Simulation summary

With B3LYP, we obtain for La2YLuO6 in Pm (on the lattice of La2YScO6) a theoretical smallest direct gap of 5.072 eV.

Calculations on orthorhombic TiSi₂O₆ in No. 21 with mBJ yield a theoretical smallest direct gap of 4.956 eV.